Simulation summary

AlSiO3 (space group P-31m), [1-100] axis strained uniaxially by -1%
functional: HSE06+BSE
energy of the lowest optically active exciton: 5.755 eV
n at 589 nm including e–h interaction: 1.848

Ag4Au5Zn (space group P2/m), +1% uniaxial strain along [100]
functional: r²SCAN
mean density of states in a window of roughly ±0.2 eV centred on E_F: 0.262 states/eV per atom